Task: estimate the optB88-vdW//rev-vdW-DF2 result for the reaction Ir(MeCp)(cod)* → Ir(cyclo[C(CH2)CHCHCHCH])(cod)* + H* on Ir(211) precovered with 5.5 H per nm² (1.82 nm² cell, cod: 1,5-cyclooctadiene) (remark: the same calculation in rev-vdW-DF2 missed its lab check on clean surfaces' barriers; the barrier may be far too high, as the path may not begin at the reactant's lowest pose; it binds differently on the clean surface).
Answer: change in apparent activation energy relative to the clean surface, both measured from the gas phase 1.55 eV

Task: estimate the RPBE//rev-vdW-DF2 result for the reaction Ru(CH3)Cp(CO)2* → RuCp(CO)2* + CH3* on Ru(0001) precovered with 10.1 O per nm² (1.59 nm² cell) (remark: it binds differently on the clean surface; the top lies below the separated reactants or products).
Answer: change in apparent activation energy relative to the clean surface, both measured from the gas phase 1.42 eV

Q: What does rev-vdW-DF2 give for the reaction SiH3Cl* → SiH3* + Cl* on Si-terminated NbSi2(10-12) precovered with 3.9 N(CH3)2 per nm² (1.53 nm² cell) (remark: this method missed its lab check on clean surfaces' barriers; the layer rearranges into a higher form than its reference, and a lower one may exist; only an estimate, as no saddle converged; it binds differently on the clean surface)?
A: The change in apparent activation energy relative to the clean surface, both measured from the gas phase is 0.66 eV.

Q: What does optB88-vdW//rev-vdW-DF2 give for the reaction SiH3Cl* → SiH2Cl* + H* on Si-terminated PtSi(011) (axes b < a < c) precovered with 15.8 Si per nm² (1.58 nm² cell) (remark: the same calculation in rev-vdW-DF2 missed its lab check on clean surfaces' barriers; the search may have missed a lower arrangement of the layer; the clean surface was searched harder than the layer)?
A: The change in apparent activation energy relative to the clean surface, both measured from the gas phase is 0.15 eV.